Computed values

crystal	symmetry	system	functional	remark	result
aqueous conversion of [Ti(C2O4)2(OH)(H2O)]⁻ (distorted octahedral, singlet, ligand bound by 4 carboxyl O) to [Ti(C2HO4)(C2O4)(OH)2]⁻ (octahedral, singlet, ligand bound by 4 carboxyl O, protonated at carboxyl O)	-	balanced by liquid water; ligand, in any protonation state: oxalate	PBE0-D3(BJ)/SMD//B3LYP-D4 with no outer waters	not checked against measurements	standard ΔG at 25 °C 15.8 kJ mol⁻¹
Ga vacancy near the HfO2/GaN(0001) interface	-	3.5 Å into the GaN from interface 1, the Ga face, (0001), of GaN against HfO2, at a site bonded to 4 N	r2SCAN	one site in one model; a lower electronic state wasn't relaxed; the defect moves or rebonds away from this site; includes a wider rearrangement of the stack; the same calculation in HSE06 missed its lab check	effective correlation energy U for defect charge q = +2 0.98 eV
niobium	Im-3m, #229	one chlorine atom captured by a single vacancy, Cl next to 5 Nb, including the vacancy's formation, Cl taken from HCl with release of H2	RPBE on rescaled r2SCAN geometries	not checked against measurements	solution energy without ZPE correction 2.32 eV; energy of dissolution (r2SCAN ZPVE included) 2.31 eV
a single Co adatom on Ru(0001) with Au in a quarter of its top layer	-	-	PBEsol	the same calculation in r2SCAN+rVV10 missed its lab check on metal adatoms; the added element's arrangement is assumed	adatom binding energy relative to the free atom (negative = bound) -4.847 eV
AlP (F-43m) with Sn replacing 1.56% of the Al atoms (3.8×10²⁰ cm⁻³)	-	periodic array of neutral dopants, at the undoped r2SCAN lattice, no spin-orbit coupling	TASK on r2SCAN geometries	not checked against measurements	ratio of free-electron concentration to dopant concentration 1
β-silicon nitride	-	Ge_Si–Ge_Si center, charge -1, spin 1/2, about C1 symmetry, nucleus: Si with 4 N at 1.70 to 1.75 Å, 3.15 Å from the atom with the most spin	PBEsol on HSE06 geometries	this charge is never the stable one	atomic spin population (Voronoi partitioning) 0.008 electrons
2H-tungsten diselenide	P6_3/mmc, #194	Mo_i center	DD-RSH-CAM	a lower state may be missing; less sure for a partly filled d or f shell; this method missed its lab check	(2+/+) charge transition level above the VBM 0.45 eV; (2+/+) charge transition level below the CBM 1.06 eV
a-InGaZnO (In:Ga:Zn = 2:1:3)	-	Zn atom (with a share of the trapped electrons; neighbours O at 1.95 and 2.01 Å; nearest metal Zn at 2.43 Å; 1.57 Å from the defect) at an O vacancy (charge 0; the missing O was bonded to 1 In, 1 Ga and 2 Zn; nearest metals Zn at 1.6 Å, Zn at 1.6 Å, In at 2.0 Å, Ga at 2.3 Å and Zn at 3.3 Å)	HSE06 on r2SCAN geometries	such values missed their lab check; a learned potential made the glass	⁶⁷Zn C_Q 38.0 MHz; quadrupolar asymmetry parameter η_Q 0.48
non-crystalline SiO2 of normal mass density from a bond-switching simulation	-	reaction Si-O + HCl → Si-Cl + H-O of one molecule with one Si-O bond, lowest found in a search over such bonds	r2SCAN on r2SCAN+rVV10 geometries	barely checked against measurements; the glass is a bond-switching model; probably about 0.2 eV too low, to judge by coupled cluster on molecules; the attacked bond doesn't fully break	TS energy (relative to the isolated molecule and bare glass) 0.77 eV
splitting of Ir(CH2CHCH2)(CO)* into co-products Ir(CH2CHCH2)* and CO* on the (100) face of iridium	-	-	optB88-vdW//rev-vdW-DF2	this method puts whole depositions too far uphill	surface reaction energy ΔE, each adsorbate in its own cell -0.13 eV
(110)-oriented copper with 8.4 × 10¹⁴ chlorine atoms/cm² added to its bare surface	-	recoil ejection of CuCl from the surface, kick along the outward normal to the group CuCl as a whole with ligands that it shared with its neighbours, which has 7 Cu-Cu, 1 Cu-Cl and 2 Cl-Cu bonds to the surface and whose Cu lies 1.82 Å below the highest atom, 0.72 nm² cell at 0 K, one trajectory after a recoil of 5.587 eV	r2SCAN molecular dynamics	-	upward displacement of the CuCl after 16.34 fs 0.53 Å; upward displacement of the CuCl after 33.98 fs 1.04 Å; upward displacement of the CuCl after 51.83 fs 1.52 Å; upward displacement of the CuCl after 71.16 fs 2.01 Å; upward displacement of the CuCl after 91.88 fs 2.51 Å; upward displacement of the CuCl after 114.77 fs 3.01 Å
amorphous InGaZnO4 with 6.9 OH/nm²	-	band of the Zn-O stretch of O bonded to Ga, In and Zn (mixed with the In-O stretch of O bonded to Ga, In and Zn; skeletal bend at Ga bonded to five O; one mode per cell) at the reacting site before the step O-H* + O-ZnEt* → (O)2Zn* + C2H6 (earlier: ZnEt2 binds at O-H and loses Et as C2H6), 1.2 nm² cell	r2SCAN+rVV10	such values missed their lab check in r2SCAN+rVV10; one small patch, and a learned potential made the glass	harm. freq. 700 cm^-1; harmonic frequency with H replaced by D 697 cm^-1
alpha-quartz germanium dioxide	P3_121, #152	N_O–N_O center, charge -1, spin 1/2, about C1 symmetry, nucleus: N with 2 Ge at 1.75 Å, part of the defect, 2.83 Å from the atom with the most spin	HSE06	this charge is never the stable one	isotropic ¹⁴N hfcc 44.0 MHz; dipolar hyperfine coupling T of ¹⁴N (A∥ = A_iso + 2T) 4.48 MHz; ¹⁴N nuclear quadrupole coupling constant -3.65 MHz; electric field gradient asymmetry parameter 0.41; atomic spin population (Voronoi partitioning) 0.099 electrons; s-projected spin magnetization within the atom's PAW sphere 0.016 electrons
gas-phase addition step W((CH3)3CN)2(N(CH3)2)2 + CH3OH → W((CH3)3CNH)((CH3)3CN)(N(CH3)2)2(CH3O)	-	-	PBE0-D3(BJ)//ωB97X-D3(BJ)	not checked against measurements	H(products) − H(reactants) at 298 K -52.6 kJ mol⁻¹
3-atom Ta cluster on bare CoSi2(111), ending in a Si-Co-Si trilayer	-	-	r2SCAN+rVV10	this method missed its lab check; reactions weren't searched for, so a lower one may exist	ΔE (surface-bond-breaking vs lowest-energy intact configuration) -1.35 eV
monoclinic (P21/c) ZrO2 with Gd on 12.5% of the cation sites and compensating vacancies on 3.12% of the O sites	-	clamped to the polar phase's (001) plane at 0% biaxial strain, in its own lowest orientation, one quasi-random Zr28Gd4O62 cell	r2SCAN	not checked against measurements; a more distorted form of the stress-free polar phase is lower	energy relative to the polar orthorhombic Pca2_1 film -30.6 meV per formula unit